At the r²SCAN level, Al4PAs3 (P-4m2) (biaxial ε_∥ = +1%, (001) plane) shows a lattice parameter along the a axis of 4.018 Å, a cell length c of 11.13 Å, a volumetric mass density of 3.360 g cm⁻³, an average nearest-neighbor distance ⟨d_NN⟩ of 2.437 Å, a shortest As–neighbor distance in the first coordination shell of 2.457 Å and a maximum first-shell bond length around arsenic of 2.459 Å.
According to AM05, InAl2P2Sb (Cm) (-1.2% [100] uniaxial strain) has a theoretical smallest valence-to-conduction band gap at the same k-point of 1.111 eV.
At the GGA-PBEsol level, Ba2Ni3 (P-3m1) shows a mean atomic volume of 27 Å³/atom.
According to HSE, Ga3AlP2As2 (Pmm2) (at 1.5 GPa) has a mean atomic volume of 21 Å³/atom.